First-principles data

We ran r2SCAN+rVV10 on AgAlGeO₄ [I-4] and found that its rigidity modulus is 26 GPa and its Young's modulus of elasticity is 71 GPa.
We ran r2SCAN meta-GGA on SrAlSn [P63/mmc] and found that its rigidity modulus is 31 GPa and its Young's modulus of elasticity is 74 GPa.
When Ba₅Bi₆O₁₈ (barium bismuth oxide) [C2/c] is calculated with r2SCAN meta-GGA, the rigidity modulus is 62 GPa and the Young's modulus of elasticity is 158 GPa.
We ran r2SCAN+U+rVV10 on VOF3 [P-421m] and found that its rigidity modulus is 17 GPa and its Young's modulus of elasticity is 40 GPa.
When FeB₄ (iron boride) [P4₂/nmc] is calculated with r2SCAN meta-GGA, the rigidity modulus is 224 GPa and the Young's modulus of elasticity is 543 GPa.
We ran r2SCAN meta-GGA on NbMo2Ge2 [P4/mbm] and found that its rigidity modulus is 65 GPa and its Young's modulus of elasticity is 176 GPa.
We ran GGA-PBEsol on HfTi3Nb4 [P-4m2] and found that its rigidity modulus is 23 GPa and its Young's modulus of elasticity is 65 GPa.
We ran r2SCAN meta-GGA on Sc4Si3Se [Cmcm] and found that its rigidity modulus is 68 GPa and its Young's modulus of elasticity is 165 GPa.
We ran r2SCAN+rVV10 on α-SnSe and found that its rigidity modulus is 22 GPa and its Young's modulus of elasticity is 54 GPa. In experiments on SnSe (Pnma), the shear modulus is 16 GPa (α) and the Young's modulus is 39 GPa (α).
We ran r2SCAN meta-GGA on WBO₄ [I4₁/amd] and found that its rigidity modulus is 125 GPa and its Young's modulus of elasticity is 327 GPa.
We ran r2SCAN+rVV10 on Ba10ThTe24 [P422] and found that its rigidity modulus is 18 GPa and its Young's modulus of elasticity is 46 GPa.
We ran r2SCAN+U on Ti2O3 [Pbca] and found that its rigidity modulus is 83 GPa and its Young's modulus of elasticity is 219 GPa. Measurements on Ti2O3 (R-3c) find a shear modulus of 94.5 GPa.